Calculated properties

Q: What does r²SCAN give for Ti at the Σ11 (113)[1-10] symmetric tilt grain boundary in fcc Rh (1.19 solute atoms per nm²) (remark: this method missed its lab check)?
A: The segregation energy from its most stable site in bulk Rh (negative if bound) (most stable site) is -0.05 eV.